- V3SrBa2O9 (space group P-3m1): r2SCAN+D3(BJ) net magnetic moment μ 0.20 Bohr magnetons per atom